| compound | symmetry | system | method | remark | highest phonon wavenumber at q = 0 (without LO–TO splitting) [cm⁻¹] |
|---|---|---|---|---|---|
| Co$_3$Cu | No. 187 | - | MACE-MPA-0 (machine-learned potential) | without LO-TO splitting | 245 |
| SnCsPBr$_6$ | No. 149 | - | PET-OMat-S (machine-learned potential) | without LO-TO splitting | 225 |
| NiPSiO | No. 26 | - | PET-OMat-S (machine-learned potential) | doubtful: it relaxed to a cell whose proportions differ from the given one's by over 8%; without LO-TO splitting | 995 |
| Cu5Rh7 | P3m1 | - | PET-OMat-S (machine-learned potential) | without LO-TO splitting | 248 |
| KCsAs$_3$ | No. 69 | - | PET-MAD-S 1.6 (machine-learned potential) | without LO-TO splitting | 297 |
| HgAu$_2$SiSe$_4$ | No. 121 | - | DFT-PBEsol | without LO-TO splitting | 369 |
| Zn$_3$BeTeS$_3$ | No. 38 | - | DFT-PBEsol | without LO-TO splitting | 533 |
| Zn2GeTiP4 | I-4 | - | SevenNet-0 (machine-learned potential) | without LO-TO splitting | 387 |
| InAgS$_2$ | No. 156 | - | DFT-r2SCAN | without LO-TO splitting | 337 |
| Si$_2$H$_2$Cl$_4$ | No. 14 | under an applied pressure of 3 GPa | r2SCAN+D3(BJ) | without LO-TO splitting | 2341 |
| Ir$_2$RuTi | No. 123 | - | MACE-MPA-0 (machine-learned potential) | without LO-TO splitting | 194 |
| CuPdCo$_4$ | No. 174 | - | DFT-PBEsol | without LO-TO splitting | 284 |
| Ga$_4$Zn$_3$PtSr$_2$ | No. 115 | - | PET-OMat-S (machine-learned potential) | without LO-TO splitting | 190 |
| Cd$_2$Pb$_3$S$_4$Se | No. 160 | - | PET-OMat-S (machine-learned potential) | without LO-TO splitting | 238 |
| SnIrTe | No. 14 | - | SevenNet-l3i5 (machine-learned potential) | without LO-TO splitting | 190 |
| Cu3Pb | R-3m | - | EAM (force field) | without LO-TO splitting | 283 |